Compound  Case  Method  Remark  Initial-state Ga 1s binding-energy shift (relative to its element's mean in the defect-free film) [eV]  Initial-state Ga 1s binding-energy shift (relative to the same atom without the defect) [eV]
a-InGaZnO<sub>4</sub> at a low density of 5.53 g/cm³  Ga atom (bonded to 4 O; 2.94 Å from the defect) at interstitial H (charge -1; as a hydroxyl; nearest metals In at 2.5 Å, In at 2.7 Å, Ga at 2.9 Å, In at 3.0 Å and Ga at 3.0 Å)  DFT-r2SCAN  not checked against measurements; a learned potential made the glass; it may ionize in a larger cell; metals trap two of the electrons, and in HSE06 such forms are almost never as stable as charge +1; without the cell's charged background, about 0.2 eV higher per unit of positive charge; with the core hole its sign may differ  0.25  0.12